An O atom (bonded to 1 In and 2 Ga at 1.90 to 2.13 Å) in In-Ga-O in the amorphous phase (In:Ga at. ratio 1:1) (pristine, quenched model 8) was studied in r²SCAN (remark: such values missed their lab check; a learned potential made the glass), where its ¹⁷O C_Q equals 4.28 MHz and its EFG tensor asymmetry equals 0.53. Within r²SCAN, an O atom (bonded to 2 Ga and 2 Zn at 1.90 to 2.09 Å) in amorphous Ga-Zn oxide (Ga:Zn = 1:2) (defect-free, quenched sample 4) (remark: such values missed their lab check; a learned potential made the glass) is found to have a ¹⁷O C_Q of 2.50 MHz and an EFG tensor asymmetry of 0.54. An O atom (neighbours Ga at 1.99 Å (which has 5 O), In at 2.15 Å (5 O), In at 2.19 Å (4 O), In at 2.19 Å (3 O); 2.84 Å from the defect) at an O vacancy holding one H (charge -1; as H on metal; the missing O was bonded to 4 In; nearest metals In at 2.0 Å, In at 2.2 Å, In at 2.4 Å, In at 2.6 Å and Ga at 3.4 Å) in amorphous In-Ga oxide (In:Ga = 2:1) was studied in HSE06 on r²SCAN geometries (remark: such values missed their lab check; a learned potential made the glass; it may ionize in a larger cell; metals trap two of the electrons, and in HSE06 such forms are almost never as stable as charge +1; includes a lasting rearrangement of the glass), where its ¹⁷O C_Q equals -2.62 MHz and its EFG tensor asymmetry equals 0.83. An O atom (bonded to 3 Ga; 3.88 Å from the defect) at interstitial H (charge -1; as a hydroxyl; nearest metals Ga at 2.5 Å, Ga at 2.6 Å, Ga at 2.9 Å, Ga at 3.2 Å and Ga at 3.2 Å) in amorphous form of Ga2O3 was studied in r²SCAN (remark: such values missed their lab check; a learned potential made the glass; it may ionize in a larger cell; metals trap two of the electrons), where its ¹⁷O C_Q equals 3.80 MHz and its EFG tensor asymmetry equals 0.57. Within r²SCAN, an O atom (bonded to 2 In and 1 Ga; 2.66 Å from the defect) at interstitial H (charge -1; as H on metal; nearest metals Ga at 1.6 Å, In at 1.9 Å, Ga at 2.9 Å, Ga at 3.3 Å and In at 3.6 Å) in In-Ga-O in the amorphous phase (In:Ga at. ratio 1:2) (remark: such values missed their lab check; a learned potential made the glass; usually not the lowest form at this charge) is found to have a ¹⁷O C_Q of 3.55 MHz and an EFG tensor asymmetry of 0.89. Within HSE06 on r²SCAN geometries, an O atom (bonded to 1 In and 2 Ga; 2.62 Å from the defect) at an O vacancy with one H 2.9 Å away (charge -1; as H on metal; the missing O was bonded to 1 In, 1 Ga and 2 Zn; the metals nearest to the vacant site are Ga at 1.7 Å, In at 1.9 Å, Zn at 2.2 Å, Zn at 2.3 Å and In at 3.6 Å) in amorphous In-Ga-Zn oxide (In:Ga:Zn = 3:2:1) (remark: such values missed their lab check; a learned potential made the glass; it may ionize in a larger cell; metals trap two of the electrons, and in HSE06 such forms are almost never as stable as charge +1; the sign means little, as η is near 1) is found to have a ¹⁷O C_Q of 4.56 MHz. An O atom (bonded to 4 In; to 3 In without the defect; 2.20 Å from the defect) at an O vacancy with one H 4.1 Å away (charge +1; as H on metal; the missing O was bonded to 4 In; the metals nearest to the vacant site are In at 2.2 Å, In at 2.3 Å, In at 2.5 Å, In at 2.7 Å and Zn at 2.9 Å) in In-Zn-O in the amorphous phase (In:Zn at. ratio 5:1) was studied in LAK on r²SCAN geometries (remark: such values missed their lab check; a learned potential made the glass; the sign means little, as η is near 1), where its ¹⁷O C_Q equals 0.57 MHz. An O atom (bonded to 2 In and 2 Zn; 2.68 Å from the defect) at interstitial H (charge -1; as a hydroxyl; nearest metals Ga at 2.4 Å, In at 2.4 Å, Ga at 2.5 Å, Zn at 2.6 Å and Ga at 2.7 Å) in a-In–Ga–Zn–O with cation ratio In:Ga:Zn = 1:4:1 was studied in r²SCAN (remark: such values missed their lab check; a learned potential made the glass; metals trap two of the electrons, and in HSE06 such forms are almost never as stable as charge +1), where its ¹⁷O C_Q equals 2.04 MHz and its EFG tensor asymmetry equals 0.60. An O atom (bonded to 3 Ga; 3.82 Å from the defect) at an O vacancy holding one H (charge +1; as H on metal; the missing O was bonded to 3 Ga; nearest metals Ga at 1.6 Å, Ga at 2.0 Å, Ga at 3.0 Å, Ga at 3.1 Å and Zn at 3.3 Å) in Ga-Zn-O in the amorphous phase (Ga:Zn at. ratio 5:1) was studied in LAK on r²SCAN geometries (remark: such values missed their lab check; a learned potential made the glass; includes a lasting rearrangement of the glass), where its ¹⁷O C_Q equals 5.57 MHz. An O atom (bonded to 3 In and 1 Zn; 2.77 Å from the defect) at interstitial H (charge -1; as H on metal; nearest metals Zn at 1.9 Å, In at 2.0 Å, Zn at 2.1 Å, Zn at 2.8 Å and In at 3.3 Å) in In-Zn-O in the amorphous phase (In:Zn at. ratio 2:1) was studied in r²SCAN (remark: such values missed their lab check; a learned potential made the glass; usually not the lowest form at this charge), where its ¹⁷O C_Q equals 2.44 MHz and its EFG tensor asymmetry equals 0.50. Within HSE06 on r²SCAN geometries, an O atom (bonded to 3 In and 1 Zn; 3.79 Å from the defect) at interstitial H (charge -1; as a hydroxyl; nearest metals Ga at 2.3 Å, In at 2.6 Å, In at 2.8 Å, In at 2.8 Å and Ga at 3.0 Å) in a-In–Ga–Zn–O with cation ratio In:Ga:Zn = 3:1:2 (remark: such values missed their lab check; a learned potential made the glass; it may ionize in a larger cell; metals trap two of the electrons, and in HSE06 such forms are almost never as stable as charge +1) is found to have a ¹⁷O C_Q of -2.76 MHz. An O atom (bonded to 1 In and 2 Ga; 2.94 Å from the defect) at an O vacancy holding two H (charge +2; as one H on metal and a hydroxyl; the missing O was bonded to 1 Ga and 2 Zn; nearest metals Ga at 1.9 Å, Zn at 2.0 Å, Zn at 2.5 Å, Ga at 3.3 Å and Zn at 3.4 Å) in a-In–Ga–Zn–O with cation ratio In:Ga:Zn = 1:1:2 was studied in HSE06 on r²SCAN geometries (remark: such values missed their lab check; a learned potential made the glass), where its ¹⁷O C_Q equals 6.36 MHz.